[CCSD(T)//PBE0-D3(BJ)] gas-phase reaction Ru(CO)4(SMe2) → Ru(CO)4 + Me2S: bond dissociation enthalpy at 298 K = 107.9 kJ/mol
[PBE0-D3(BJ)] gas-phase reaction Zr(NMe2)3(NEtMe) → Zr(NMe2)2(NEtMe) + NMe2 (remark: not checked against measurements): bond dissociation enthalpy at 298 K = 355.0 kJ/mol, reaction entropy at 298 K and 1 bar = 198 J/(mol K)
[ωB97M-V//PBE0-D3(BJ)] gas-phase reaction Co(Me-amd)3 → Co(Me-amd)2 + Me-amd, Me-amd: N,N'-dimethylacetamidinato (remark: not checked against measurements; the functionals disagree widely; a ground state's spin is unsure): bond dissociation enthalpy at 298 K = 169.1 kJ/mol, Gibbs energy of reaction at 298 K and 1 bar = 102 kJ/mol, Gibbs energy of reaction at 500 K and 1 bar = 53 kJ/mol, Gibbs energy of reaction at 700 K and 1 bar = 4 kJ/mol
[PBE0-D3(BJ)] gas-phase reaction SnF → Sn + F (remark: spin-orbit coupling is treated only roughly): bond dissociation enthalpy at 298 K = 455.9 kJ/mol, reaction entropy at 298 K and 1 bar = 86 J/(mol K)
[PBE0-D3(BJ)] the gas-phase reaction InCl(NH2)2 → In(NH2)2 + Cl (remark: not checked against measurements): bond dissociation enthalpy at 298 K = 389.2 kJ/mol, reaction entropy at 298 K and 1 bar = 131 J/(mol K)
[r2SCAN-D4//PBE0-D3(BJ)] gas-phase reaction InF3(NHMe2) → InF3 + HNMe2 (remark: this method missed its lab check): bond dissociation enthalpy at 298 K = 158.8 kJ/mol
[ωB97M(2)//PBE0-D3(BJ)] gas-phase reaction Ru(CO)4(CNMe) → Ru(CO)4 + CNMe, CNMe: methyl isocyanide (remark: this method missed its lab check): bond dissociation enthalpy at 298 K = 166.0 kJ/mol
[ωB97M(2)//PBE0-D3(BJ)] gas-phase reaction InBr3(OMe2) → InBr3 + Me2O (remark: this method missed its lab check): bond dissociation enthalpy at 298 K = 94.5 kJ/mol
[CCSD(T)//PBE0-D3(BJ)] gas-phase reaction LaCl2(NEtMe) → LaCl2 + NEtMe (remark: not checked against measurements): bond dissociation enthalpy at 298 K = 369.8 kJ/mol
[CCSD(T)//PBE0-D3(BJ)] gas-phase reaction AlF3(NHMe2) → AlF3 + HNMe2: bond dissociation enthalpy at 298 K = 187.6 kJ/mol
[PBE0-D3(BJ)] gas-phase reaction WCl5(OH) → WCl5 + OH (remark: not checked against measurements; spin-orbit coupling is treated only roughly): bond dissociation enthalpy at 298 K = 274.0 kJ/mol, reaction entropy at 298 K and 1 bar = 151 J/(mol K)
[ωB97M(2)//PBE0-D3(BJ)] gas-phase reaction Bi(nPr)Cl2 → BiCl2 + nPr (remark: not checked against measurements): bond dissociation enthalpy at 298 K = 209.9 kJ/mol
[ωB97M-V//PBE0-D3(BJ)] gas-phase reaction VCl3(OSiMe3) → VCl3 + OSiMe3 (remark: not checked against measurements; unsure, as CCSD(T) disagrees): bond dissociation enthalpy at 298 K = 370.1 kJ/mol, Gibbs energy of reaction at 298 K and 1 bar = 317 kJ/mol, Gibbs energy of reaction at 500 K and 1 bar = 278 kJ/mol, Gibbs energy of reaction at 700 K and 1 bar = 240 kJ/mol
[ωB97M-V//PBE0-D3(BJ)] gas-phase reaction SnH3 → SnH2 + H: bond dissociation enthalpy at 298 K = 205.0 kJ/mol, Gibbs energy of reaction at 298 K and 1 bar = 174 kJ/mol, Gibbs energy of reaction at 500 K and 1 bar = 152 kJ/mol, Gibbs energy of reaction at 700 K and 1 bar = 130 kJ/mol
[CCSD(T)//PBE0-D3(BJ)] gas-phase reaction IrCl(PF3)2 → IrCl(PF3) + PF3 (remark: not checked against measurements; spin-orbit coupling is treated only roughly): bond dissociation enthalpy at 298 K = 279.1 kJ/mol
[ωB97M(2)//PBE0-D3(BJ)] gas-phase reaction SnMe3(NiPr2) → SnMe3 + NiPr2 (remark: not checked against measurements): bond dissociation enthalpy at 298 K = 267.8 kJ/mol
[CCSD(T)//PBE0-D3(BJ)] the gas-phase reaction AsPhCl2 → AsCl2 + Ph (remark: not checked against measurements): bond dissociation enthalpy at 298 K = 304.2 kJ/mol
[ωB97M-V//PBE0-D3(BJ)] gas-phase reaction Hf(NCO)4 → Hf(NCO)3 + NCO (remark: not checked against measurements): bond dissociation enthalpy at 298 K = 525.4 kJ/mol, Gibbs energy of reaction at 298 K and 1 bar = 471 kJ/mol, Gibbs energy of reaction at 500 K and 1 bar = 432 kJ/mol, Gibbs energy of reaction at 700 K and 1 bar = 394 kJ/mol
[CCSD(T)//PBE0-D3(BJ)] the gas-phase reaction SeMe(NHtBu) → SeMe + NHtBu (remark: not checked against measurements): bond dissociation enthalpy at 298 K = 228.4 kJ/mol
[r2SCAN-D4//PBE0-D3(BJ)] gas-phase reaction LaCl2(NMe2) → LaCl2 + NMe2 (remark: not checked against measurements): bond dissociation enthalpy at 298 K = 346.0 kJ/mol
[CCSD(T)//PBE0-D3(BJ)] gas-phase reaction In(dmp) → In + dmp, dmp: 3-dimethylaminopropyl (remark: not checked against measurements; spin-orbit coupling is treated only roughly): bond dissociation enthalpy at 298 K = 243.3 kJ/mol
[PBE0-D3(BJ)] gas-phase reaction ZrCl3(OEt) → ZrCl2(OEt) + Cl (remark: not checked against measurements): bond dissociation enthalpy at 298 K = 483.2 kJ/mol, reaction entropy at 298 K and 1 bar = 149 J/(mol K)
[ωB97M(2)//PBE0-D3(BJ)] gas-phase reaction SiMe3(NMe2) → SiMe2(NMe2) + Me: bond dissociation enthalpy at 298 K = 384.1 kJ/mol
[PBE0-D3(BJ)] the gas-phase reaction SnCl2(AsH3) → SnCl2 + AsH3 (remark: not checked against measurements): bond dissociation enthalpy at 298 K = 39.8 kJ/mol, reaction entropy at 298 K and 1 bar = 128 J/(mol K)